DFT results

a single B adatom on Re(0001) / transition-state theory on RPBE with r²SCAN+rVV10's prefactor (remark: the same calculation in r2SCAN+rVV10 missed its lab check on barriers) / Γ_hop per path in the easiest direction at 25 °C 92000 s⁻¹ / Γ_hop per path in the easiest direction at 100 °C 3.7e+06 s⁻¹ / Γ_hop per path in the easiest direction at 250 °C 2.5e+08 s⁻¹ / Γ_hop per path in the easiest direction at 400 °C 2.6e+09 s⁻¹
adsorbed Pt monomer on compressively strained Al(111) (3%, biaxial) / transition-state theory on r²SCAN+rVV10 (remark: not checked against measurements) / Γ_hop per path in the easiest direction at 25 °C 2.8e+10 s⁻¹ / Γ_hop per path in the easiest direction at 100 °C 6.8e+10 s⁻¹
isolated Co adatom on a pseudomorphic Ru monolayer on Rh(111) / transition-state theory on PBEsol (remark: not checked against measurements; the added element's arrangement is assumed) / Γ_hop per path in the easiest direction at 25 °C 3.2e+07 s⁻¹ / Γ_hop per path in the easiest direction at 100 °C 3.2e+08 s⁻¹ / Γ_hop per path in the easiest direction at 250 °C 4.5e+09 s⁻¹ / Γ_hop per path in the easiest direction at 400 °C 1.9e+10 s⁻¹
a single Bi adatom on monolayer 1T-SnS2 / transition-state theory on rev-vdW-DF2 (remark: the same calculation in r2SCAN+rVV10 missed its lab check on barriers; the prefactor is assumed, and may be tenfold off) / Γ_hop per path in the easiest direction at 25 °C 250000 s⁻¹ / Γ_hop per path in the easiest direction at 100 °C 9.4e+06 s⁻¹ / Γ_hop per path in the easiest direction at 250 °C 6.6e+08 s⁻¹ / Γ_hop per path in the easiest direction at 400 °C 7.4e+09 s⁻¹